First-principles data

* clinopyroxene NaInGe2O6: r²SCAN r2SCAN gap without SOC 3.28 eV
* C26H32N2O2 (space group No. 1): r2SCAN+rVV10 DOS effective mass md* of the conduction band 5.8 m₀, effective density of states for electrons at room temperature 3.5e+20 cm^-3, energy of the next conduction band above the lowest one 0.75 eV, m*_DOS,h 21 m₀, effective density of states in the valence band at room temperature 2.5e+21 cm^-3, splitting of the top two valence bands 1.04 eV
* intermetallic Y2Pd5Au (space group No. 139): r²SCAN minimum palladium–gold bond distance d_min 2.90 angstrom, nearest-neighbour spacing d(Pd–Pd) 2.90 angstrom, minimum yttrium–palladium bond distance d_min 2.90 angstrom
* lithium thallium cadmium bromide (Li3Tl3CdBr8) (space group No. 166): HSE06 computed Eg 2.7 eV